DFT results

At the Stillinger-Weber (force field) level, Cd2SSe (space group R3m) shows an atomic volume of 26 Å³/atom.
According to DFT (PBEsol), TiSn3O6 (space group P4/mmm) (at the lattice parameters of TiPb3O6) has a reciprocal of the direction-averaged inverse hole effective mass of 0.415 m_e.
At the DFT (LDA) level, FePt3 (space group P4/mmm) (+1.6% axial strain in the [001] direction) shows a total magnetic moment per atom of 0.0 μ_B/atom. Experiment gives unstrained FePt3 (disordered fcc, Fm-3m) a saturation moment per atom of 1 μB (disordered by cold working, low temperature).
According to DFT (PBEsol), Sc2In3GaN6 (space group Cm) (+2.4% (001) biaxial strain, out-of-plane dimension fixed) has a conduction-band effective mass of 0.15 m_e.
According to PET-OMat-S+D3(BJ) (machine-learned potential), NbCl2Br2 (space group Cm) has a G_VRH of 7.83 GPa and a VRH-averaged elastic modulus E of 19.86 GPa.
According to DFT (LDA), Ba2ZrPbO6 (space group P4/mmm) has an atomic volume of 15 Å³/atom.
At the MACE-MPA-0 (machine-learned potential) level, RuNi2Ge (space group Fm-3m) shows a formation energy per atom of 0.1 eV atom⁻¹.
At the SCAN level, α′-Ag3In (space group Pm-3m) shows a Fermi velocity averaged over the Fermi surface of 12.89 10⁵ m/s.